First-principles data

We ran r²SCAN on ScAg2Sn (P4/mmm) and found that its Ag–Ag nearest-neighbor distance is 3.00 Å and its nearest-neighbour bond length d(Sc–Sn) is 3.00 Å.
We ran r²SCAN on AgPtF6 (#2) and found that its nearest-neighbour bond length d(Pt–F) is 1.93 Å and its nearest-neighbour bond length d(Ag–F) is 2.14 Å.
We ran r²SCAN on η-W3Fe3N and found that its nearest-neighbour bond length d(W–N) is 2.12 Å and its Fe–Fe nearest-neighbor distance is 2.40 Å.
We ran r2SCAN+rVV10 on Y3AgS (Pnma) and found that its nearest-neighbour bond length d(Y–S) is 2.71 Å and its nearest-neighbour bond length d(Y–Ag) is 2.96 Å.
When La2ZrTe5 (#62) is calculated with r2SCAN+rVV10, the nearest-neighbour bond length d(Zr–Te) is 2.90 Å and the nearest-neighbour bond length d(La–Te) is 3.25 Å.
We ran r²SCAN on Sr2Pd3CuZn4 (#115) and found that its nearest-neighbour bond length d(Cu–Zn) is 2.51 Å, its nearest-neighbour bond length d(Pd–Zn) is 2.51 Å and its nearest-neighbour bond length d(Sr–Pd) is 3.32 Å.
When MnZrO4 (P2/c) is calculated with r2SCAN+U, the nearest-neighbour bond length d(Mn–O) is 1.84 Å and the nearest-neighbour bond length d(Zr–O) is 2.05 Å.
We ran r²SCAN on RhPd4Pt3 (#25) and found that its nearest-neighbour bond length d(Pd–Pt) is 2.70 Å, its nearest-neighbour bond length d(Rh–Pt) is 2.72 Å, its Pd–Pd nearest-neighbor distance is 2.75 Å, its Pt–Pt nearest-neighbor distance is 2.75 Å and its nearest-neighbour bond length d(Rh–Pd) is 2.75 Å.